HSE06 hybrid DFT gives missing O atom near the interface of amorphous Al2O3 with amorphous InGaZnO4 (5.1 Å deep in the a-Al2O3 layer measured from interface 1, bonded to 4 Al) (remark: one site in one model; one charge is only metastable; a nearby site is lower; a lower state of another sort isn't counted; a lower structure may be missing; this method missed its lab check) a transition level above valence band of amorphous InGaZnO4 (+2/+1) of 3.60 eV, a transition level below conduction band of amorphous InGaZnO4 (+2/+1) of -0.97 eV, a transition level above valence band of amorphous Al2O3 (+2/+1) of 3.39 eV, a transition level below conduction band of amorphous Al2O3 (+2/+1) of 2.05 eV, a transition level above valence band of amorphous InGaZnO4 (+2/0) of 3.46 eV and a transition level below conduction band of amorphous InGaZnO4 (+2/0) of -0.84 eV.

r2SCAN meta-GGA gives the oxygen vacancy after NH addition in the near-interface region of an all-amorphous SiO2-on-InGaZnO4 stack (model #2) (a-InGaZnO4 side of interface 1, d = 3.2 Å) (remark: one site in one model; the glass itself may hold the carrier; the passivant doesn't stay bonded at the defect; includes a wider rearrangement of the stack; the same calculation in HSE06 missed its lab check) a transition level above valence band of amorphous InGaZnO4 (+2/0) of 0.04 eV.

HSE06 hybrid DFT predicts that H-decorated O vacancy near the interface of amorphous HfO2 on amorphous InGaZnO4 (a-InGaZnO4 side of interface 1, d = 1.0 Å) (remark: one site in one model; one charge is only metastable; the glass itself may hold the carrier; this method missed its lab check) has a transition level above valence band of amorphous InGaZnO4 (0/-1) of 3.00 eV.